Calculated properties

According to TM, rhombohedral RhNaTe2 (R-3m, No. 166) has a cell volume per atom of 25 A^3/atom.